Simulation summary

Calculations on cyclo[C(CH2CH3)CCHCHCH]* + O* → cyclo[C(CHCH3)CCHCHCH]* + OH* on Ru(10-15) with optB88-vdW//rev-vdW-DF2 (remark: the same calculation in rev-vdW-DF2 missed its lab check) yield a barrier height from the separately adsorbed reactants of 1.31 eV.
With optB88-vdW//rev-vdW-DF2, we obtain for *CHCCHCHCCH + *O → *CHCCHCHCC + *OH on Mo(111) (remark: the same calculation in rev-vdW-DF2 missed its lab check) a barrier height from the separately adsorbed reactants of 1.30 eV.